DFT results

- hydrogenated amorphous silicon nitride (SiN:H) with 20% H (modelled as Si44N62H26), reaction Si-H + NH3 → Si-NH2 + H2 of one molecule with one Si-H bond, at one 1.49 Å bond picked for a low product, with the attacked Si bonded to 1 H and 3 N, and the leaving H to 1 Si, with the molecule beside it, before it reacts: r²SCAN+rVV10 (remark: the glass is a bond-switching model) distance of the departing hydrogen atom from the attacked silicon atom 1.49 angstrom, interatomic distance from the attacked Si center to the N of the reacting molecule 6.67 angstrom, r(N_mol···H_transferred) 1.02 angstrom, d(H_leaving–H_transferred) 5.48 angstrom